Calculated properties

## B2 Fe1 O4 (C2/c, No. 15)
HSE06 results
remark: not the ground state; doubtful: the run may have ended in a false, metastable or unconverged electronic or spin state; without LO-TO splitting
highest Γ-point phonon frequency: 1134 cm⁻¹